MACE-MPA-0 (machine-learned potential) predicts that AuIn4 (Ccce) has a volume of 26 A^3/atom.
rev-vdW-DF2 gives GeGa₃SbSe₇ (P3m1, No. 156) a volume of 24 A^3/atom.
SevenNet-0 (machine-learned potential) gives SnSb7 (R3m) a volume of 32 A^3/atom.
SevenNet-0 (machine-learned potential) gives TiV₃O₈ (Pmmm, No. 47) a volume of 10 A^3/atom.